DFT results

We ran DFT-r2SCAN on orthorhombic C2 Mo1 Y1 (Pnma, orthorhombic) and found that its volume per atom is 13.0 Å³/atom.